Computed values

hcp Ru(0001) / N-terminated rocksalt TiN(111) (11 atomic planes) / hcp Ru(0001), layers named in order from the bottom, domain matching 9:7:9 in surface cells, strain within 1.6%, close-packed rows offset in azimuth by 19° then 19° relative to the preceding layer
functional: r²SCAN
remark: an idealized interface
interfacial interlayer distance at the upper TiN/Ru interface: 1.77 Å
minimum N-Ru distance at the interface between the TiN and the upper Ru: 2.00 Å
minimum Ti-Ru distance at the interface between the TiN and the upper Ru: 2.83 Å